- Mg2Sc3B4 (space group P-3m1, no. 164): r2SCAN mean specific surface energy of the Wulff polyhedron 1.28 J m-2, area fraction of the dominant facet family in the Wulff shape 38 %, equilibrium crystal shape (ECS) flatness 1.98, Wulff shape elongation 1, Wadell sphericity of the Wulff polyhedron 0.87, energy of formation of a 5 nm nanocrystal -0.442 eV per atom
- Lu4PbSe3 (space group Pm-3m, no. 221): r²SCAN+rVV10 mean specific surface energy of the Wulff polyhedron 0.75 J m-2, area fraction of the dominant facet family in the Wulff shape 86 %, equilibrium crystal shape (ECS) flatness 1, Wulff shape elongation 1, Wadell sphericity of the Wulff polyhedron 0.85, energy of formation of a 5 nm nanocrystal -1.356 eV per atom
- Zr8Ga3Ge11BiTe (space group Amm2): r2SCAN mean specific surface energy of the Wulff polyhedron 0.57 J m-2, area fraction of the dominant facet family in the Wulff shape 70 %, equilibrium crystal shape (ECS) flatness 4.44, Wulff shape elongation 1.24, Wadell sphericity of the Wulff polyhedron 0.62, energy of formation of a 5 nm nanocrystal -0.501 eV per atom
- W6TaKSi6N18 (space group C2/m, no. 12): r2SCAN mean specific surface energy of the Wulff polyhedron 0.72 J m-2, area fraction of the dominant facet family in the Wulff shape 81 %, equilibrium crystal shape (ECS) flatness 7.59, Wulff shape elongation 1, Wadell sphericity of the Wulff polyhedron 0.50, energy of formation of a 5 nm nanocrystal -0.888 eV per atom